First-principles data

We ran HSE06-D3(BJ)//r2SCAN+rVV10 on the reaction O-Mg(C5H5)* + H2O2 → O-Mg(OOH)* + CpH (co-reactant's ligand exchange; following O-H* + MgCp2 → O-Mg(C5H5)* + CpH; the grafted Mg is bonded to one O and one OH of the surface) on α-cristobalite SiO$_2$(101) slab with 4.9 single Si–OH groups per square nanometer of surface (1.63 nm² cell) (remark: r2SCAN+rVV10 missed its lab check on barriers; a lower path may exist) and found that its activation energy from the adsorbed state is 0.50 eV, its ΔE‡ relative to separated reactants is -0.30 eV, its reverse activation energy relative to the adsorbed products is 0.51 eV and its overall barrier height including desorption, max(E$_j$ − E$_i$) over all states i and later states j is 0.70 eV.